Simulation summary

We ran ωB97X-D3(BJ) on gaseous PFBr2⁺ (doublet, cation of: dibromofluorophosphine) and found that its r(P-F) is 1.534 Å, its distance between the central P atom and a coordinating Br atom is 2.099 Å, its bond angle ∠(Br–P–Br) is 115 degrees, its narrowest Br–P–F angle is 108 degrees and its ∠(Br–P–F)_max is 109 degrees.